Calculated properties

We ran LDA on C6Cl2N2S4 [P2_1/c] (+1.2% biaxial strain in the (001) plane) (remark: doubtful) and found that its mean electron mass is 1.85 m_e. We ran PBEsol on Co3AgCu4 [Cm] (+1.12% shear strain between [100] and [010]) and found that its density of states within about 0.2 eV of the Fermi level is 0.873 states/eV per atom, its spin polarisation near the Fermi level is -58.07 %, its largest spin moment on one atom is 1.654 μB, its energy relative to the unstrained cell is 0.209 meV/atom and its shear stress is 0.505 GPa. We ran PBEsol on ordered Cd0.5Zn2.5Ga2 [R-3m] and found that its density of states within about 0.2 eV of the Fermi level is 0.293 states/eV per atom, its elastic constant C11 is 69.35 GPa, its elastic constant C12 is 76.68 GPa, its elastic constant C13 is 55.86 GPa, its elastic constant C33 is 153.3 GPa and its elastic constant C44 is 39.96 GPa. When IrCo3Ni [Imm2] (+2% biaxial strain in the (010) plane, other dimensions held) is calculated with r2SCAN, the density of states within about 0.4 eV of the Fermi level is 1.009 states/eV per atom, the largest spin moment on one atom is 2.056 μB, the energy relative to the unstrained cell is 12.57 meV/atom and the mean in-plane stress, positive in tension is 8.485 GPa.